DFT results

At the r2SCAN level, Ga23Sn2As23 (Pmm2) shows a bulk modulus of 69 GPa.

According to r2SCAN+rVV10, LiAl2SbTe2 (Cmc21) has a bulk modulus of 38 GPa.

At the r2SCAN+rVV10 level, Fe2TaGa (Fm-3m) shows a bulk modulus of 250 GPa.

According to r2SCAN+rVV10, Na3SbO (Cmc21) has a bulk modulus of 26 GPa.